Calculated properties

Within DFT (r2SCAN), CuCaLi3N2 (Imma, No. 74) is found to have a VB1–VB2 splitting of 0.02 eV. Within r²SCAN+U, PuMgAgCl6 (P-31c, No. 163) is found to have a ΔHf of -1.91 eV/atom. Within DFT (r2SCAN), SnCo2Sc8 (C2/m, No. 12) is found to have a mean net atomic charge of Sc from Bader analysis of 1.13 e, a mean net atomic charge of Co from Bader analysis of -3.26 e and a mean net atomic charge of Sn from Bader analysis of -2.52 e. InCsI4 (P2_1/c, No. 14) was studied in r²SCAN+rVV10, where its EFG tensor eigenvalue Vzz for Cs equals -1.93 ×10²¹ V/m², its η of the EFG at Cs equals 0.58, its absolute value of the nuclear quadrupole coupling constant of cesium equals 0.160 MHz, its max. NQR freq. (Cs) equals 0.033 MHz, its EFG tensor eigenvalue Vzz for In equals -2.72 ×10²¹ V/m² and its η of the EFG at In equals 0.34. Rh3ZrY4 (I4/mcm, No. 140) was studied in DFT (r2SCAN), where its net magnetic moment μ equals 0.07 μB/atom. Within r²SCAN shifted to the HSE06 gap, Np2SrRb2O7 (I4/mmm, No. 139) is found to have a calculated absorption threshold measured from the band-gap energy of 0.69 eV, a photon energy at which the direct absorption coefficient reaches 10 μm⁻¹ of 3.74 eV, an α_direct at λ = 589 nm of 0.00 per μm and a photovoltaic efficiency limit of a 0.5 μm film from direct optical transitions of 2.3 %. Zn2Rh5SiB2 (P4/mbm, No. 127) was studied in DFT (r2SCAN), where its calculated energy band gap equals 0.00 eV. PtGeSi (P2_1/c, No. 14) was studied in DFT (r2SCAN) (remark: metallic, and in good metals electrons carry most of the heat), where its K/μ equals 3.88, its vl equals 4.39 km s⁻¹, its transverse sound velocity equals 1.92 km s⁻¹, its mean sound velocity vm equals 2.17 km s⁻¹, its Debye temperature θD equals 248 K and its minimum lattice thermal conductivity κ_min equals 0.68 W m-1 K-1. Within r²SCAN+U shifted to the HSE06 gap, Ni2Ba2KF9 (R3m, No. 160) is found to have a photon energy at which the direct absorption coefficient reaches 1 μm⁻¹ of 6.44 eV, a calculated absorption threshold measured from the band-gap energy of 0.07 eV, a photon energy at which the direct absorption coefficient reaches 10 μm⁻¹ of 6.77 eV, an α_direct at λ = 589 nm of 0.00 per μm and a photovoltaic efficiency limit of a 0.5 μm film from direct optical transitions of 0.0 %. Within DFT (r2SCAN), SnAgTlF6 (P312, No. 149) is found to have a 5s orbital population per Sn atom (occupied states) of 0.5, a VBM-referenced center of mass of the occupied Sn 5s partial DOS of -7.44 eV, a 5p orbital population per Sn atom (occupied states) of 0.7, a VBM-referenced center of mass of the occupied Sn 5p partial DOS of -5.13 eV, a 2p orbital population per F atom (occupied states) of 5.6 and a VBM-referenced center of mass of the occupied F 2p partial DOS of -3.76 eV. GaPt (P2_13, No. 198) was studied in DFT (r2SCAN), where its mean atomic volume equals 14.9 A^3/atom. Pd4Sc2CaGe4 (Immm, No. 71) was studied in DFT (r2SCAN), where its wavelength of the dip in reflectivity equals 660 nm and its reflectance at the dip equals 45 %. In4Co2La3 (P-6, No. 174) was studied in DFT (r2SCAN), where its net magnetic moment μ equals 0.00 μB/atom. Au2Sr3Si4 (C2/m, No. 12) was studied in DFT (r2SCAN), where its mean net atomic charge of Sr from Bader analysis equals 1.42 e, its mean net atomic charge of Au from Bader analysis equals -1.39 e and its mean net atomic charge of Si from Bader analysis equals -0.37 e. Ga3RhMg2 (P6_3/mmc, No. 194) was studied in DFT (r2SCAN), where its G equals 43.7 GPa, its modulus of elasticity in tension equals 114 GPa, its Poisson coefficient equals 0.31, its density equals 6.10 g/cm^3, its bulk modulus equals 98.7 GPa and its universal anisotropy equals 0.13. Within DFT (r2SCAN), Ti5MoIn2 (I4/mmm) is found to have a mean atomic volume of 17.8 A^3/atom.